DFT results

crystalline germanium (Fd-3m) doped to 1.4×10²¹ cm⁻³ with substitutional beryllium (3.12 atomic percent), periodic array of neutral dopants, at the undoped r2SCAN lattice, no spin-orbit coupling, conduction band edge taken at L; DFT (r2SCAN) (remark: not checked against measurements); rigid-band E_V − E_F of the undoped host at the same hole density 0.729 eV; g(E_F) of the undoped host in the rigid-band model at equal hole concentration 6.9e+21 per eV per cm³
As-doped ZnTe (F-43m, 6.25% of Te sites substituted, 1.1×10²¹ cm⁻³), periodic array of neutral dopants, at the undoped r2SCAN+rVV10 lattice, no spin-orbit coupling; HSE06 on r2SCAN geometries (remark: not checked against measurements); Fermi level position below the valence band maximum of the undoped host at the same hole concentration with a jellium background 0.260 eV